1. permingeatite (Cu3SbSe4), (100)-oriented surface, 8.6 Å film: r²SCAN workfunction 5.18 eV
2. BaSr3Si4N8 (Cm, No. 8): PET-MAD-S 1.6 (machine-learned potential) E_f -1.41 eV/atom
3. Al2GeSiO7 (Cm, No. 8): SevenNet-0+D3(BJ) (machine-learned potential) E_f -2.64 eV/atom
4. As2Te3, S substituting for As (6-fold site) in a sheet, 1 in 12: PBE+rVV10L (remark: doubtful) total magnetic moment per cell 0.365 μ_B, maximum spin magnetic moment on a single atom 0.053 μ_B